Within vdW-DF3-opt2, TaWMoRh in P4mm is found to have a formation energy per atom of -0.10 eV per atom.
Within DFT (r2SCAN), Ti3AlC in Pm-3m is found to have a formation energy per atom of -0.69 eV per atom.
NaCdPS4 in I-4 was studied in MACE-MPA-0 (machine-learned potential), where its formation energy per atom equals -0.59 eV per atom.
Within DFT (r2SCAN), Sr2AgO4 in I4/mmm is found to have a formation energy per atom of -1.79 eV per atom.